First-principles data

compound  symmetry  case  theory  result
BaSrZn2O2Te2  P3m1  electrons  HSE06+SOC  (PF/τ)_max (300 K) 16 ×10¹⁰ W/(m K² s); (PF/τ)_max (600 K) 48 ×10¹⁰ W/(m K² s); (PF/τ)_max (900 K) 83 ×10¹⁰ W/(m K² s)
Y2SrS4  Pnma  T = 600 K  r2SCAN  median vg of heat-carrying phonons along the direction of lowest κ 1.9 km/s; median τ of heat-carrying phonons along the direction of lowest κ 4.2 ps
Ag3AsSe4  Pmn21  -  r²SCAN and r²SCAN+rVV10  low-frequency dielectric constant 13.1
garnet-type Sc2Li3Na3F12  -  T = 300 K  r2SCAN  frequency ω at which the normalized cumulative κL of 100 nm grains reaches 50% 52 cm-1; frequency ω at which the normalized cumulative κL of 100 nm grains reaches 90% 423 cm-1